Computed values

Q: What does PBEsol+U give for a neutral strontium vacancy defect (v_Sr) in orthorhombic TiSr2O4 (#71) (-0.75% biaxial strain in the (100) plane, 35-atom supercell)?
A: The net spin moment of the cell is 1.999 μB and the largest spin moment on one atom is 0.225 μB.

Q: What does GGA-PBEsol give for niobium replacing titanium (Nb_Ti) in orthorhombic ordered Hf0.5Ti0.5O2 (#18) (substitution level 1/4)?
A: The net spin moment of the cell is 1 μB and the largest spin moment on one atom is 0.219 μB.

Task: estimate the r²SCAN result for S substituting for F in wurtzite LiF (P63mc) (1 in 18).
Answer: net spin moment of the cell 1 μB and largest spin moment on one atom 0.521 μB

Q: What does GGA-PBEsol give for a neutral In vacancy in CuPt-ordered InGaAs2 (R3m) (28-atom cell) (remark: doubtful)?
A: The net spin moment of the cell is 0.171 μB and the largest spin moment on one atom is 0.030 μB.

Task: estimate the PBE0 result for neutral interstitial fluorine (F_i) in trigonal Al2InN3 (#156) (simulation box of 36 atoms) (remark: doubtful).
Answer: net spin moment of the cell 0.000 μB and largest spin moment on one atom 0.009 μB

Task: estimate the rev-vdW-DF2 result for P substituting for S (site 6 of 6) in Cd2ZnS3 (P3m1) (16.7% P) (remark: doubtful).
Answer: net spin moment of the cell 0.171 μB and largest spin moment on one atom 0.065 μB

Task: estimate the GGA-PBEsol result for a neutral aluminum antisite on the phosphorus site (Al_P) (site 1 of 2) in trigonal ordered AlAs0.5P0.5 (#156) (simulation box of 32 atoms) (remark: doubtful: the moment doesn't fit the electron count, so bands are partly filled on this k-mesh).
Answer: net spin moment of the cell 0.624 μB and largest spin moment on one atom 0.262 μB

Q: What does GGA-PBE give for antimony replacing sulfur (Sb_S) (site 4 of 7) in monoclinic ordered W0.5Mo0.5S1.75Se0.25 (#8) (substitution level 1/14) (remark: doubtful: the moment doesn't fit the electron count, so bands are partly filled on this k-mesh)?
A: The net spin moment of the cell is 0.602 μB and the largest spin moment on one atom is 0.152 μB.